With r²SCAN0, we obtain for perovskite rubidium manganese fluoride [Pm-3m] ((001) biaxial strain, ε = +2%) a calculated band gap of 6.7 eV.
Calculations on TaNb5N6 [P-6m2] (at p = 10 GPa) with DFT-PBE yield a lattice constant a of 2.952 Å, a lattice constant c of 16.55 Å, a density of 9.696 g/cm³, a mean distance to the nearest neighbour of 2.191 Å, a shortest distance from Nb to its first shell of neighbours of 2.189 Å and a longest distance from Nb to its first shell of neighbours of 2.201 Å.